Simulation summary

Crystal & Space group & Functional & Result \\
\hline
cubic BaRhAs & No. 198 & r²SCAN+rVV10 & average atomic basin volume of barium from Bader analysis 26.6 Å³; average atomic basin volume of rhodium from Bader analysis 23.4 Å³; average atomic basin volume of arsenic from Bader analysis 23.9 Å³ \\
monoclinic Sr$_3$Ag$_3$Zn & No. 12 & r2SCAN meta-GGA & average atomic basin volume of strontium from Bader analysis 22.7 Å³; average atomic basin volume of silver from Bader analysis 36.4 Å³; average atomic basin volume of zinc from Bader analysis 23.9 Å³ \\
orthorhombic Sc$_2$O$_3$ (scandium oxide) & No. 33 & r2SCAN meta-GGA & average atomic basin volume of scandium from Bader analysis 8.8 Å³; average atomic basin volume of oxygen from Bader analysis 14.6 Å³ \\
orthorhombic Tl$_2$VBr$_4$ & No. 55 & r²SCAN+U+rVV10 & average atomic basin volume of thallium from Bader analysis 32.0 Å³; average atomic basin volume of vanadium from Bader analysis 12.6 Å³; average atomic basin volume of bromine from Bader analysis 33.1 Å³ \\
tetragonal MgVRh & No. 129 & r2SCAN meta-GGA & average atomic basin volume of magnesium from Bader analysis 8.5 Å³; average atomic basin volume of vanadium from Bader analysis 10.8 Å³; average atomic basin volume of rhodium from Bader analysis 26.9 Å³ \\
tetragonal Ca$_2$IrAgC & No. 123 & r2SCAN meta-GGA & average atomic basin volume of calcium from Bader analysis 13.7 Å³; average atomic basin volume of iridium from Bader analysis 28.2 Å³; average atomic basin volume of silver from Bader analysis 31.8 Å³; average atomic basin volume of carbon from Bader analysis 13.4 Å³ \\
orthorhombic Mn$_2$Pd$_5$As & No. 55 & r2SCAN meta-GGA & average atomic basin volume of manganese from Bader analysis 11.0 Å³; average atomic basin volume of palladium from Bader analysis 16.6 Å³; average atomic basin volume of arsenic from Bader analysis 15.2 Å³ \\
hexagonal Ca$_3$Mg$_2$Au$_3$ & No. 193 & r2SCAN meta-GGA & average atomic basin volume of calcium from Bader analysis 15.6 Å³; average atomic basin volume of magnesium from Bader analysis 8.0 Å³; average atomic basin volume of gold from Bader analysis 42.8 Å³ \\